1. near-interface Ge vacancy in Al2O3/Ge(001), 4-fold Ge-coordinated site in Ge, 4.7 Å away from interface 1, where the upper Ge(001) face meets Al2O3: r2SCAN (remark: one site in one model; one charge is only metastable; includes a wider rearrangement of the stack; not converged with the cell's size; the same calculation in HSE06 missed its lab check) trap energy ET − EV for the -3/-4 transition, referenced to the Ge valence band 0.69 eV
2. dangling bond of O3≡Ge• type near the Ge(111)/GeO2 interface, 5.9 angstroms inside the GeO2 (amorphous) from interface 2: TASK (remark: one site in one model; the same calculation in HSE06 missed its lab check) trap energy ET − EV for the 0/-1 transition, referenced to the Ge valence band 0.38 eV
3. interstitial H in the SiO2/Ge(001) interface region, host a-SiO2, depth from interface 2: 2.4 Å, bonded neighbors: 1 O at q = +1, 1 H at q = -1: r2SCAN (remark: one site in one model; one charge is only metastable; the defect moves or rebonds away from this site; its depth differs with its charge; the same calculation in HSE06 missed its lab check) trap energy ET − EV for the +1/0 transition, referenced to the Ge valence band 1.14 eV
4. near-interface Ge vacancy in HfO2/Ge(001), 4-fold Ge-coordinated site in Ge, 3.2 Å away from interface 1, where the upper Ge(001) face meets HfO2: r2SCAN (remark: one site in one model; one charge is only metastable; includes a wider rearrangement of the stack; not converged with the cell's size; an unsure charge correction; the same calculation in HSE06 missed its lab check) trap energy ET − EV for the +1/-1 transition, referenced to the Ge valence band 0.27 eV